Simulation summary

ωB97X-D3(BJ) gives gaseous Y(OAc)3 (name: tris(acetato)yttrium) an Y(center)–O(ligand) distance of 2.291 Å, a smallest ∠(O–Y–O) of 57 deg and a max. bond angle O-Y-O of 145 deg.
B3LYP-D4/C-PCM gives the second intermediate in Y–O bond cleavage of YCl2(H2O)-OY(OH)2(H2O) (Y2O3 cluster model) by H3PO4 in water (3 further explicit waters, etchant at 1 mol/L, a path on which the metal first binds the new group; at this point: with the bond whole and a new group other than water on the metal) an Y-O bond distance (bond to the leaving group) of 2.247 Å.